Calculated properties

crystal  system  method  remark  result
2H-molybdenum(IV) sulfide  pair made of F on the S site and N on the S site, 2H polytype, at the measured lattice, charge 0, C3v symmetry, local vibrational mode: the highest of 3  r2SCAN  -  harmonic vibrational frequency 614 cm-1; harmonic vibrational frequency with the defect's ¹⁴N replaced by ¹⁵N 598 cm-1
amorphous In-Ga oxide (In:Ga = 1:5)  13 non-hydroxyl O atoms (those within 4 Å of the defect) at interstitial H (charge +1; as a hydroxyl; nearest metals Ga at 2.5 Å, Ga at 2.6 Å, In at 2.7 Å, Ga at 3.2 Å and Ga at 3.4 Å)  r2SCAN  not checked against measurements; a learned potential made the glass; includes a lasting rearrangement of the glass; without the cell's charged background, about 0.2 eV higher per unit of positive charge  mean initial-state chemical shift in O 1s binding energy with respect to the same sites in the defect-free host 0.06 eV
amorphous InGaZnO4 of low density (4.75 g/cm³)  H on metal at an O vacancy holding one H (charge -1; with two electrons trapped on metals)  LAK on r2SCAN geometries  such values missed their lab check, which had only other elements; a learned potential made the glass; most sites may ionize in a larger cell; some sites aren't minima in HSE06; some sites include a lasting rearrangement of the glass; most sites are probably less stable than at charge +1  absolute ²H quadrupole coupling constant C_Q, averaged over 26 sites 0.073 MHz; min abs(C_Q) for ²H over 26 sites 0.047 MHz; highest absolute value of C_Q(²H) across 26 sites 0.102 MHz; site-to-site variation in the absolute ²H quadrupole coupling constant C_Q (1σ, 26 sites) 0.014 MHz; average of abs(C_Q) for hydrogen-2 over the 6 sites where it is bound to 1 Ga 0.076 MHz
beta-trisilicon tetranitride  pair made of Hf on the Si site and a Si antisite on the N site, charge -2, spin 1/2, on the N site with 3 Si at a mean 1.74 Å, about C1 symmetry, nucleus: N with 3 Si at 1.70 to 1.81 Å, 4.16 Å from the atom with the most spin  HSE06  -  ¹⁴N HFC principal value Aii (lowest in magnitude) 18.2 MHz; nitrogen-14 hyperfine interaction tensor eigenvalue with the middle absolute value 18.3 MHz; ¹⁴N hyperfine A-tensor eigenvalue with the largest absolute value 24.7 MHz; core polarisation term of the ¹⁴N isotropic HFCC -1.75 MHz
Pd_W in a-Ta₄₀W₃₅Si₂₅  site average  r2SCAN  not checked against measurements; a learned potential made the glass; only 2 sites gave a value  E_sub with μ_Pd and μ_W set to the bulk elements -0.54 eV
β-gallia  pair made of Ca on the Ga site and a vacant O site, charge 0, spin 1/2, on the O site with 3 Ga at a mean 1.91 Å and the Ga site with 6 O at a mean 2.00 Å, about C1 symmetry, nucleus: O with 3 Ga at 1.83 to 1.96 Å, 3.26 Å from the atom with the most spin  r2SCAN on HSE06 geometries  this charge is never the stable one; in a test radical the isotropic part was over 25% off the all-electron value  isotropic ¹⁷O hyperfine constant A_iso -14.3 MHz; electron–nuclear dipolar coupling constant T for ¹⁷O (A∥ = A_iso + 2T) -2.39 MHz
gaseous Ir(O2CH)  name: (formato)iridium  binary-encounter-Bethe (BEB) theory on G0W0 levels//ωB97X-D3(BJ)  not checked against measurements; a ground state's spin is unsure  total EI cross section (70 eV) 13.0 Å²; total EI cross section (100 eV) 12.8 Å²; total EI cross section (200 eV) 10.5 Å²; total EI cross section (500 eV) 6.38 Å²; total EI cross section (1000 eV) 3.92 Å²
bond cleavage in N₂H₄* yielding NH₂NH* and H* on the (110) facet of Mo after preadsorption of 2.3 C5H4Et per nm²  A = 1.75 nm²  harmonic transition-state theory on rev-vdW-DF2  this method missed its lab check on clean surfaces' barriers; any barrier to entering the layer is left out  log10 of the reactive sticking coefficient at 300 °C, neglecting site blocking by the layer -0.1